DFT results

Mo_5 cluster on the clean Ti-terminated TiN(111) surface, not reacted with the substrate by RPBE (remark: the same calculation in r2SCAN+rVV10 missed its lab check; the slab's magnetism may be an artefact) => energy of the heaped or upright form less the flat-lying form 1.16 eV
interstitial H near the interface of amorphous HfO2 on amorphous InGa3Zn2O8, 1.4 Å into the amorphous InGa3Zn2O8 from interface 1, bonded to 1 O at charge +1, bonded to 1 In + 1 Zn at charge -1 by HSE06 (remark: one site in one model; a metastable level; includes a wider rearrangement of the stack; this method missed its lab check) => E$_{t}$ − E$_{v}$ (0/-1), a-InGa$_{3}$Zn$_{2}$O$_{8}$ 1.62 eV, E$_{CBM}$(a-InGa$_{3}$Zn$_{2}$O$_{8}$) − ε(0/-1) 1.24 eV, E$_{t}$ − E$_{v}$ (0/-1), a-HfO$_{2}$ 1.10 eV, E$_{CBM}$(a-HfO$_{2}$) − ε(0/-1) 4.46 eV
amorphous InGaZnO4 of low density (5.24 g/cm³), O atom (bonded to 3 In and 1 Ga; 3.39 Å from the defect) at interstitial H (charge -1; as H on metal; nearest metals Ga at 1.6 Å, Ga at 1.8 Å, Ga at 2.6 Å, Zn at 2.7 Å and Zn at 3.4 Å) by HSE06 on r2SCAN geometries (remark: such values missed their lab check; a learned potential made the glass; usually not the lowest form at this charge) => ¹⁷O NMR quadrupolar coupling parameter C_Q 2.18 MHz
gas-phase dissociation BF3(py) → BF2(py) + F, py: pyridine by PBE0-D3(BJ)//ωB97X-D3(BJ) (remark: not checked against measurements) => BDE at 0 K 5.55 eV
heavily zirconium-doped ZnO (P63mc, 6.25% of the zinc replaced, 2.6×10²¹ dopant atoms/cm³), neutral dopants in a periodic supercell, undoped r2SCAN lattice parameters, without SOC by HSE06 on r2SCAN geometries (remark: not checked against measurements) => E$_{F}$ − E$_{C}$ 2.488 eV
bare W(110), MoOF4 adsorbed on a full inhibitor layer of bis(dimethylamino)dimethylsilane (bound by SiMe2(NMe2)2 → SiC4H12N* + C2H6N*; 1.3 per nm²), less one molecule per cell,, 1.48 nm² cell by optB88-vdW//r2SCAN+rVV10 (remark: not checked against measurements) => molecular adsorption energy (negative if bound) -4.08 eV
amorphous SiO$_{2}$ with 4.1 OH/nm², reaction [C4H12NSi]* + Ru(chd)(CO)3 → [C4H12NSi]Ru(chd)(CO)2* + CO (Ru(chd)(CO)3 = tricarbonyl(1,3-cyclohexadiene)ruthenium) at a full inhibitor layer of bis(dimethylamino)dimethylsilane (bound by SiMe2(NMe2)2 + H* → SiC4H12N* + C2H7N; 2.1 per nm²), less one molecule per cell,, 10 Pa gas pressure, 1.45 nm² cell by transition-state theory on ωB97M-V//r2SCAN+rVV10 (remark: not checked against measurements; an unconfirmed saddle; one patch of a glass that a learned potential made; the reference layer relaxed to a lower form; the slab has a lower form; with estimated vibrations) => log k (base 10, k in s⁻¹) for the surface reaction from the adsorbed state at 250 °C -3.5
gaseous ZnCl(iPr-amd), name: chloro(N,N'-diisopropylacetamidinato)zinc by ωB97M-V//ωB97X-D3(BJ) (remark: not checked against measurements) => VIE 7.81 eV, first adiabatic ionization energy 7.60 eV, EA_adiab 0.15 eV, first VDE of the corresponding monoanion 1.39 eV
SiO$_{2}$ on Si$_{0.75}$Ge$_{0.25}$(001) pseudomorphic to Si, Ge atom (bonded to 2 Si at 2.41 to 2.53 Å and 1 Ge at 2.44 Å; 2.0 Å from the defect's centre; 5.8 Å into the Si0.75Ge0.25 from the interface) at a Si vacancy (charge 0; 4.8 Å into the Si0.75Ge0.25 from the interface) in a stack by PBEsol ΔSCF on HSE06 geometries (remark: atoms' shifts narrowly missed their lab check; one small model of the interface; the alloy is an ordered stand-in) => Ge 2p BE shift (reference: mean line position inside defect-free Si$_{0.75}$Ge$_{0.25}$) -0.11 eV, initial-state term of the Ge 2p XPS chemical shift, measured from the mean peak position within the Si$_{0.75}$Ge$_{0.25}$ layer of the defect-free model 0.07 eV, Ge 2p core-level shift due to final-state screening, measured from the interior average of the Si$_{0.75}$Ge$_{0.25}$ with the defect absent -0.18 eV
the reaction Al(N(CH3)2)2* + TiBr4* → Al(N(CH3)2)2Br* + TiBr3* on Al-terminated γ-TiAl(110) by optB88-vdW//rev-vdW-DF2 (remark: this method puts whole depositions too far uphill) => reaction energy for separately adsorbed reactants and products -0.01 eV
V_O in a-In-Ga-Zn-O (In:Ga:Zn = 4:2:3), averaged over O sites coordinated by 1 In, 1 Ga and 2 Zn by r2SCAN (remark: a learned potential made the glass; not checked against measurements) => energy relative to the average O site, charge +2 0.12 eV
F-covered InP(110) at a coverage of 16.3 F atoms/nm², starting from the clean surface, reaction HF(g) → F(surface) + 1/2 H2(g), cell area 1.47 nm² by r2SCAN+rVV10 (remark: this method missed its lab check on metals; a rebuilt layer, which a real surface needn't reach) => average reaction energy from zero to this coverage -0.69 eV